Simulation summary

OH-covered amorphous SiO2 (4.1 nm⁻²), etch step (*O)3SiF + HF(g) → (*O)2SiF2 + *OH (HF breaking the Si-O back bond, with a neighbouring group of the surface as the proton's relay), initial bond lengths at one Si site: Si–F 1.58 Å, Si–O 1.60, 1.61, 1.63 Å, cell area 1.45 nm²; r2SCAN+rVV10 (remark: this method missed its lab check on barriers; one patch of a glass that a learned potential made; one site of one small amorphous model; the reference surface relaxed to a lower form; the surface is metastable, as it has a lower form); E_a from the adsorbed state 0.88 eV; transition-state energy relative to the separated reactants 0.22 eV; activation barrier in the reverse direction 1.62 eV
N on O's site in amorphous In-Ga oxide (In:Ga = 1:5), at an O site originally bonded to Ga at 1.83 Å, Ga at 1.85 Å, In at 2.13 Å, Fermi level at the conduction band minimum, against ½N2 and ½O2; hybrid DFT (HSE06) (remark: a learned potential made the glass; not checked against measurements, and a related check on crystals missed; one site in one model); E^f (q = +1) 6.35 eV; E^f (q = -1) 3.56 eV
O-precovered Ru(0001) (θ = 0.25 ML, hcp hollows, 2×2 structure), reaction HfCl4 → HfCl3* + Cl*, 1.01 nm² periodic slab model; r2SCAN+rVV10 (remark: this method missed its lab check on barriers); activation barrier relative to the adsorbed state 0.51 eV; transition-state energy relative to the separated reactants -2.31 eV
Ge–Lu pair (neutral atoms, isolated), lowest state found, V(r)/(Z_1Z_2e²/4πε_0r); scalar-relativistic r2SCAN (remark: not checked against measurements); screening function at an interatomic distance of 1.4 Å 0.00121; screening function at an interatomic distance of 1.5 Å 0.000825; screening function at an interatomic distance of 1.6 Å 0.000548; screening function at an interatomic distance of 1.8 Å 0.000201; screening function at an interatomic distance of 2 Å 1.93e-05; screening function at an interatomic distance of 2.2 Å -0.000102
amorphous InGaZnO4 (cooled at 270 K/ps), In atom (neighbours O at 2.04, 2.08, 2.09, 2.12 and 2.21 Å; nearest metal Zn at 2.92 Å; 3.35 Å from the defect) at interstitial H (charge 0; as H on metal; nearest metals Zn at 1.7 Å, Ga at 2.4 Å, Zn at 2.5 Å, Ga at 2.8 Å and In at 3.0 Å); HSE06 on r2SCAN geometries (remark: a learned potential made the glass; the structure isn't a minimum in HSE06; this form is never the stable one in HSE06); N_s↑ − N_s↓ in the atom's PAW sphere -0.002 electrons; p-orbital spin population in the atom's PAW sphere -0.001 electrons; d-projected spin population within the atomic PAW sphere 0.001 electrons
atomic F adsorbed on bare NiSi(010), in the setting Pnma, whose b is the shortest axis, coverage of 0.89 × 10¹⁴ cm⁻²; vdW-DF2 (remark: the thin slab distorts; the surface is metastable, as it has a lower form); closest bonding distance of adsorbate F to surface Si 1.65 Å
Sc segregated to the Σ3 (111)[1-10] symmetric tilt GB in body-centred cubic Mo, sitting substitutionally on Mo positions, solute excess counted as 2.91 solute atoms per nm²; r2SCAN + Landauer transport (remark: this method missed its lab check on pure metals' clean boundaries; may not be converged); Δγ_GB (specific resistance change from the clean GB) 0.073 fΩ m²; RA product 0.859 fΩ m²; mean electron reflection probability 51.0 %; Landauer conductance per unit area 0.5931 ×10¹⁵ S/m²
rutile tin dioxide (P42/mnm, no. 136), B_Sn defect; r2SCAN with HSE06 band edges + a polaron self-interaction correction (remark: the host's gap may be too narrow; the carriers probably lie mostly on the host's atoms; this method missed its lab check); (−/0) charge transition level above the VBM 1.58 eV; (−/0) charge transition level below the CBM 1.27 eV
TiO2(101) (anatase, clean surface), Hf atom (in Cl2Hf; bonded to 2 Cl, and to 4 O of the surface) of the adsorbed product of the step HfCl3* → HfCl2* + Cl* (earlier: HfCl4 dissociates at its bond to Cl), coverage 0.86 × 10¹⁴ cm⁻²; PBEsol ΔSCF on r2SCAN+rVV10 geometries (remark: not checked against measurements; the product may have lower forms; less sure for a transition metal in a compound); Hf 4f7/2 BE shift from Hf with 4 bonded Cl neighbors in HfCl4 vapor -2.03 eV
4H-silicon carbide (P63mc, no. 186), Mg_Si defect, 4H polytype, charge 0, spin 1, on the quasi-cubic site of Si, about Cs symmetry, nucleus: Si with 4 C at 1.85 to 1.90 Å, 3.76 Å from the atom with the most spin, mean of 2 alike; PBEsol on HSE06 geometries (remark: the isotropic part lacks core polarization); isotropic part of the ²⁹Si hyperfine tensor 8.27 MHz; ²⁹Si dipolar hyperfine coupling T (A∥ = a_iso + 2T) -0.89 MHz
gas-phase reaction SnMe(OH)3 → Sn(OH)3 + Me; a collision-limit estimate on PBE0-D3(BJ) (remark: not checked against measurements); log₁₀ of the upper-bound high-pressure-limit rate coefficient in s⁻¹ at 200 °C -12.2; log₁₀ of the upper-bound high-pressure-limit rate coefficient in s⁻¹ at 300 °C -6.9; log₁₀ of the upper-bound high-pressure-limit rate coefficient in s⁻¹ at 400 °C -3.1
diamond cubic Si (Fd-3m), Sb on Si's site next to a vacancy of Si, net spin 1 μB at charge 0 and 0 μB at charge -1, in a metastable form at charge 0; DD-r2SCAN (remark: the spin is unsure; may be a broken-symmetry spin state; it has rearranged away from the named sites; a lower electronic state was found; such values missed their lab check); vertical photoionisation energy for electron release from charge state -1 0.59 eV; vertical optical emission energy, defect to valence band, charge -1 before capture 0.55 eV
gas-phase reaction BMe3(NHMe2) → BMe3 + HNMe2; a collision-limit estimate on ωB97M-V//PBE0-D3(BJ) (remark: not checked against measurements; at the collision or kT/h limit); log₁₀ of the upper-bound high-pressure-limit rate coefficient in s⁻¹ at 400 °C 13.1
one Sr atom on free-standing monolayer 1H-MoS2 with one S vacancy in the upper face; HSE06+rVV10 on r2SCAN+rVV10 geometries (remark: not checked against measurements; an electronic state is unsure; assumes that the spin changes freely); penetration barrier from above, relative to the landing site 8.75 eV; energy barrier for penetration through the sheet from below, measured from the landing site 7.50 eV
one Ge atom replacing one Si atom 4.2 Å under the Si-terminated (10-12) face of TaSi2; rev-vdW-DF2 (remark: this method missed its lab check on pure metals); formation energy of substitutional Ge on the Si site (referenced to the elemental solids) 0.46 eV
acid dissociation [Ga(H2PO4)(H2O)5]²⁺ ⇌ [Ga(H2PO4)(OH)(H2O)4]⁺ + H⁺ in water, ligand, in any protonation state: phosphate; r2SCAN-D4/SMD//B3LYP-D4 with 12 explicit outer waters (remark: the same calculation in ωB97M-V/SMD missed its lab check; the method's mean absolute error on like measurements is 2.6 log units); −log₁₀ K_a (T = 25 °C) 4.7
Pca2₁ ZrO2, lattice-matched to the polar phase's (111) plane under -1% biaxial strain, in its own preferred orientation by energy; HSE06 on r2SCAN+rVV10 geometries (remark: not checked against measurements); calculated energy band gap 5.55 eV
gaseous HfF(NMe2), name: (dimethylamido)fluorohafnium; CCSD(T)//ωB97X-D3(BJ) (remark: not checked against measurements); vertical ionization energy 6.87 eV; adiabatic IP 6.67 eV; EA (vertical) 0.18 eV; adiabatic electron affinity E_ea 0.31 eV; VDE of the anion 0.41 eV
amorphous Ga2O3, O atom (bonded to 3 Ga; 3.12 Å from the defect) at an O vacancy holding one H (charge +1; as H on metal; the missing O was bonded to 3 Ga; nearest metals Ga at 1.8 Å, Ga at 2.0 Å, Ga at 2.9 Å, Ga at 3.0 Å and Ga at 3.4 Å); HSE06 on r2SCAN geometries (remark: such values missed their lab check; a learned potential made the glass); ¹⁷O QCC (C_Q) 6.41 MHz
amorphous In-Ga-Zn oxide (In:Ga:Zn = 4:2:3), O atom (neighbours Ga at 1.89 Å (which has 5 O), In at 2.15 Å (4 O), In at 2.22 Å (6 O); 3.09 Å from the defect) at an O vacancy (charge +1; the missing O was bonded to 1 In, 1 Ga and 1 Zn; nearest metals Ga at 1.7 Å, In at 2.0 Å, Zn at 2.3 Å, In at 3.2 Å and Zn at 3.4 Å); DFT (r2SCAN) (remark: a learned potential made the glass; this form is never the stable one in HSE06); N_s↑ − N_s↓ in the atom's PAW sphere 0.006 electrons; p-orbital spin population in the atom's PAW sphere 0.087 electrons
monoclinic GaAl7N8 (Cm, no. 8), Pt_Al defect, alloy with ordered site occupancy, 2a crystallographic site with 4 adjacent nitrogen atoms, 1.90 Å away on average; DD-RSH-CAM (remark: spin-orbit coupling matters here, and is left out; less sure for a partly filled d or f shell); (+/2+) charge transition level above the VBM 0.87 eV; (+/2+) charge transition level below the CBM 5.12 eV; (0/+) charge transition level above the VBM 1.83 eV; (0/+) charge transition level below the CBM 4.16 eV; (−/0) charge transition level above the VBM 3.33 eV; (−/0) charge transition level below the CBM 2.66 eV
bare RuAl(110), C atom (in C2H6Al; bonded to 3 H and Al) of reacted AlHMe2 (split into C2H6Al (on Ru) and H (on Ru)), coverage 1.00 per nm²; r2SCAN+rVV10 (remark: other products may be lower); interatomic distance between bonded C and H atoms 1.09 Å; interatomic distance between bonded C and Al atoms 1.95 Å; z − z(top heavy atom of the adsorbate-free surface) 3.9 Å
β-Si3N4(0001) bearing 6.0 NH2 groups and 6.0 NH groups per nm², reaction N-H* + Si(OEt)4 → N-Si(OEt)3* + EtOH (first ligand exchange), 1.50 nm² simulation cell; transition-state theory on HSE06-D3(BJ)//r2SCAN+rVV10 (remark: r2SCAN+rVV10 missed its lab check on barriers; a higher saddle may lie on the way); base-10 logarithm of the rate constant (s⁻¹) at 100 °C, with the adsorbed state as the initial state -3.1; base-10 logarithm of the rate constant (s⁻¹) at 200 °C, with the adsorbed state as the initial state 0.2; base-10 logarithm of the rate constant (s⁻¹) at 300 °C, with the adsorbed state as the initial state 2.3; base-10 logarithm of the rate constant (s⁻¹) at 400 °C, with the adsorbed state as the initial state 3.8
gas-phase dissociative electron attachment e⁻ + Zn(OH)(dmap) → Zn(OH)⁻ + dmap, dmap: 1-dimethylamino-2-propoxo; ωB97M-V//ωB97X-D3(BJ) (remark: not checked against measurements); thermochemical onset at 0 K 2.67 eV
unsupported 6-cation-layer (001) slab cleaved from ferroelectric o-HfO2 (Pca21), 1×2 slab, polar c axis, OH⁻ and H⁺ adsorbed on the positive and negative faces respectively, 1 of each per 52 Å² cell; HSE06 on r2SCAN+rVV10 geometries (remark: not checked against measurements; includes the effect of the field from its faces' net charge; rough, as the bare film leaves this phase); formation energy per pair of surface charges from the clean film and H2O (negative when energetically favoured) 0.717 eV
HfZrO4 (Pc), Cu on Hf's site, an ordered alloy, in its lowest form at each charge; DFT (r2SCAN) (remark: not checked against measurements); (3−/2−) charge transition level above the VBM 3.07 eV; dε(-2/-3)/dP, referenced to the VBM 45 meV/GPa; pressure derivative of the (-2/-3) level depth below the conduction-band minimum -32 meV/GPa
V–Fe pair (neutral atoms, isolated), lowest of the calculated electronic states; scalar-relativistic r2SCAN; E(HOMO) at a distance of 0.5 Å -4.09 eV; E(HOMO) at a distance of 0.6 Å -3.01 eV; E(HOMO) at a distance of 0.7 Å -2.96 eV; E(HOMO) at a distance of 0.8 Å -3.09 eV; E(HOMO) at a distance of 0.9 Å -3.24 eV; E(HOMO) at a distance of 1 Å -3.31 eV
5-layer stack of BN in Ab Bc Ab Bc Cb stacking, stacking notation starts at the bottom, capitals mark anions; optB86b-vdW (remark: not checked against measurements); calculated energy band gap 4.18 eV
an isolated pair of neutral O and Bi atoms, lowest electronic state found, head-on collision, by centre-of-mass energy; scalar-relativistic LDA (remark: not checked against measurements); distance of closest approach r_0 at E = 300 eV 0.727 Å; distance of closest approach r_0 at E = 1000 eV 0.509 Å; distance of closest approach r_0 at E = 3000 eV 0.3426 Å
La,Ta-codoped polar orthorhombic Hf0.5Zr0.5O2 (Pca2₁) with 3.12% La and 3.12% Ta on the cation sites, at zero stress, single quasirandom Hf15Zr15LaTaO64 supercell without domain walls, tensor axes: 1 long axis, 3 along P (P = 0 in fluorite); hybrid DFT (HSE06) (remark: not checked against measurements); d33 -1.9 pm/V; d31 -5.6 pm/V; d32 -1.6 pm/V; d15 -4.3 pm/V; d24 6.6 pm/V; effective piezoelectric coefficient d33,f of a clamped film along c -3.77 pm/V
cleavage of the HfCl3–NC4H8 bond in gas-phase HfCl3(NC4H8), ligand: pyrrolidino; PBE0-D3(BJ)//ωB97X-D3(BJ) (remark: not checked against measurements); D_0 4.07 eV
the gas-phase dissociation MnOCl → MnCl + O; B2GP-PLYP-D3(BJ)//ωB97X-D3(BJ) (remark: not checked against measurements); D_0 3.78 eV